[rev-vdW-DF2] adsorbed OH on Ir(111) with preadsorbed CO at 3.9 per nm², slab area 1.03 × 10⁻¹⁴ cm² per cell: nearest-neighbour O_ads–Ir_surf distance = 2.17 Å, r(O–H) within the adsorbate = 0.98 Å